formula & system & functional & remark & mean length of the Be atom's bonds to the host (in the top atomic layer (a covered site)) [Å] & mean length of the Be atom's bonds to the host (in the fifth atomic layer) [Å] \\
\hline
2×2-reconstructed GaN(0001) surface with N adatoms and H coverage & neutral Be atom on Ga's site, 1.05 nm² supercell & r²SCAN+rVV10 & the polar slab has an unscreened field & 1.69 & 1.81 \\